Simulation summary

With r2SCAN, we obtain for Sr2Zn4GaSi3 (P-4m2) an elastic constant (C12) of 39.2 GPa. With r2SCAN, we obtain for K2RuF8 (C2/m) a calculated least direct gap of 2.08 eV. Calculations on N replacing O in rocksalt strontia (#225) (defect formation energy minimized over growth conditions) with r2SCAN with HSE06 band edges yield a formation energy with Fermi level at valence band top (charge +1) of -0.04 eV and a formation energy with Fermi level at valence band top (charge 0) of 1.16 eV. With r2SCAN+SOC, we obtain for TaNbCo6 (Pmm2) a magnetic anisotropy constant of 1.45 MJ/m³ and a magnetic anisotropy energy of 0.15 meV per magnetic atom. With r2SCAN, we obtain for the 197Au nuclear gamma resonance (NGR) spectrum of BaAuZn2 (#63) a quadrupole splitting (Au) of 3.00 mm/s, a field gradient Vzz (Au) of 27.7 ×10²¹ V/m² and a field gradient's asymmetry (Au) of 0.37. With r2SCAN, we obtain for Mg2SnN (#194) a daylight through a 10 nm film of 37 %. Calculations on Ca3Ni6Sn2 (Im-3m) with r2SCAN yield a net moment of 0.0 μB/atom. Calculations on Co3(BO3)(PO4) (Cm) with r2SCAN+U yield a mean field temperature of 38 K. With r2SCAN, we obtain for Sr2Ir2Sn (#15) a quadrupole coupling size (Ir) of 201 MHz and a highest NQR line (Ir) of 112 MHz. Calculations on Mg replacing Y in orthorhombic lanthanum yttrium oxide (defect formation energy minimized over growth conditions) with r2SCAN with HSE06 band edges yield a formation energy with Fermi level at valence band top (charge +1) of 1.00 eV and a formation energy with Fermi level at valence band top (charge -1) of 2.78 eV. Calculations on an O antisite on the N site in Zr2ON2 (#1) (1a site at x = 0.49, y = 0.8, z = 0.52, growth conditions giving the lowest defect formation energy) with r2SCAN with HSE06 band edges yield a formation energy with Fermi level in mid gap of -0.76 eV. With r2SCAN, we obtain for CsIrTeO6 (Imma) a field gradient Vzz (Ir) of -31.4 ×10²¹ V/m² and a field gradient's asymmetry (Ir) of 0.36. With r2SCAN, we obtain for Ba6RhPtAg2 (#14) a field gradient Vzz (Pt) of -3.06 ×10²¹ V/m² and a field gradient's asymmetry (Pt) of 0.62. With HSE06, we obtain for N replacing O paired with N replacing O in rhombohedral LAO (remark: the host may rearrange around N_O(+2)) a binding energy (positive if they attract) (N_O(+2) + N_O(+2) → N_O–N_O(+4)) of 3.39 eV and a binding energy (positive if they attract) (N_O(0) + N_O(+2) → N_O–N_O(+2)) of 3.19 eV. Calculations on Zn on top of ZnSe(001) with r2SCAN yield an interface energy of 0.63 J/m². With r2SCAN, we obtain for NiRuIr (#44) a field gradient Vzz (Ir) of -6.67 ×10²¹ V/m², a field gradient's asymmetry (Ir) of 0.03, a quadrupole coupling size (Ir) of 132 MHz and a highest NQR line (Ir) of 65.8 MHz. Calculations on Zr4TaC4 (#87) with r2SCAN yield a net moment of 0.0 μB/atom. With r2SCAN, we obtain for SrHg4F10 (I4/m) a field gradient Vzz (Hg) of 1.09 ×10²¹ V/m² and a field gradient's asymmetry (Hg) of 0.78. With DD-RSH-CAM, we obtain for interstitial O in beta-Y2Si2O7 (C2/m) a transition level above valence band (+2/0) of 3.00 eV, a transition level below conduction band (+2/0) of 5.64 eV, a transition level above valence band (0/-2) of 4.38 eV and a transition level below conduction band (0/-2) of 4.25 eV. With r2SCAN+SOC, we obtain for ScNi8 (#139) a magnetic anisotropy constant of 0.18 MJ/m³, a magnetic anisotropy energy of 0.014 meV per magnetic atom, a magnetic anisotropy field of 0.89 T, a magnetic hardness parameter of 0.95 and a bound on the energy product of 49 kJ/m³. With r2SCAN, we obtain for Ca5Ge2Bi (#140) an electrons per atom (filled shells, Ge 4s) of 1.7, a band centre from the valence band top (filled shells, Ge 4s) of -8.17 eV, an electrons per atom (filled shells, Ge 4p) of 4.1, a band centre from the valence band top (filled shells, Ge 4p) of -1.88 eV, an electrons per atom (filled shells, Bi 6s) of 1.8 and a band centre from the valence band top (filled shells, Bi 6s) of -11.01 eV. Calculations on LaTeF (#194) with HSE06+SOC yield a undoped conductivity over relaxation time (600 K) of 5e-06 ×10¹⁸ per Ω m s. With r2SCAN+rVV10 with HSE06 band edges, we obtain for Fm-3m Rb2Se(111) on top of Pnnm FeSe2(001) a valence offset (film less substrate) of -0.51 eV and a conduction offset (film less substrate) of 0.57 eV. With HSE06+SOC, we obtain for holes in WAl5 (P6322) a Seebeck coefficient at 300 K (doping 1e+20 per cm³) of 1 μV/K and a Seebeck coefficient at 300 K (doping 1e+21 per cm³) of 1 μV/K.